First-principles data

r²SCAN gives SnSi$_6$C$_3$ in Cm (under an applied pressure of 6 GPa) a calculated energy gap of 0.00 eV. GW (G₀W₀@PBE) gives cubic AlP (constrained to the GaP lattice) a calculated energy gap of 2.36 eV. Experiment gives unstrained AlP (cubic, F-43m) a band gap of 2.42 eV. WC gives CoAl4 in I4/m a calculated energy gap of 0.00 eV. HSE03 gives BiFeO$_3$ in R3c (under an applied pressure of 5 GPa) a calculated energy gap of 2.91 eV.